First-principles data

Calculations on Na2NbO6Ta (No. 225) with r2SCAN yield an E_f of -2.83 eV atom⁻¹.